Simulation summary

MgO (Fm-3m), primary knock-on magnesium atom, bonded to 6 O, 184-atom cell at 0 K, kicked about 3° off [100], 3° from pointing at a bonded neighbour, on a line that passes 0.1 Å from the O atom 2.1 Å ahead | r2SCAN molecular dynamics | greatest kinetic energy of any other atom (after a recoil of 74 eV) 50.1 eV | greatest kinetic energy of any other atom (after a recoil of 88.7 eV) 60.8 eV | greatest kinetic energy of any other atom (after a recoil of 106 eV) 73.6 eV | greatest kinetic energy of any other atom (after a recoil of 117 eV) 81.3 eV | greatest kinetic energy of any other atom (after a recoil of 128 eV) 89.1 eV
shorted FeCAP made of (001)-oriented Pca21 HfO₂ and (0001)-oriented, boron-terminated ZrB₂ electrodes, 8 cation planes thick, AlB2-type ZrB2 strained to fit the film, abrupt single-domain model, polarization counted from cubic fluorite, planes counted from the interface that the polarization points away from | r2SCAN+rVV10 (remark: not checked against measurements) | mean cation Bader charge in cation plane 1 2.54 e | mean cation Bader charge in cation plane 2 2.66 e | mean cation Bader charge in cation plane 3 2.66 e | mean cation Bader charge in cation plane 4 2.66 e | mean cation Bader charge in cation plane 5 2.66 e | mean cation Bader charge in cation plane 6 2.66 e
amorphous phase of InGaZnO₄ (3 K/ps quench), O atom (bonded to 2 In and 1 Zn; to 2 In, 1 Ga and 1 Zn without the defect; 3.93 Å from the defect) at an O vacancy (charge +2; the missing O was bonded to 1 In, 1 Ga and 2 Zn; nearest metals Zn at 1.8 Å, Zn at 1.8 Å, Ga at 2.7 Å, In at 3.0 Å and Zn at 3.0 Å) | HSE06 on r2SCAN geometries (remark: such values missed their lab check; a learned potential made the glass; includes a lasting rearrangement of the glass) | quadrupole coupling C_Q of ¹⁷O 5.07 MHz
gaseous ZnH(SH), name: hydrido(sulfanyl)zinc | CCSD(T)//ωB97X-D3(BJ) (remark: not checked against measurements) | vertical ionization energy 9.75 eV | adiabatic ionization energy 9.61 eV | adiabatic electron affinity 0.10 eV | anion vertical detachment energy 1.02 eV